Simulation summary

r²SCAN+D3(BJ)-ATM predicts that the InGaS$_{3}$(11-20) surface [R3c, no. 161] (9.5 Å film) has a valence band maximum below the vacuum level of 6.78 eV.
GGA-PBEsol predicts that CdZn4S5 [R3m] has a unit-cell parameter a of 3.842 Å, a c lattice constant of 47.58 Å, a density ρ of 4.377 g/cc, an average nearest-neighbor distance of 2.336 Å and a shortest interatomic contact of 2.312 Å.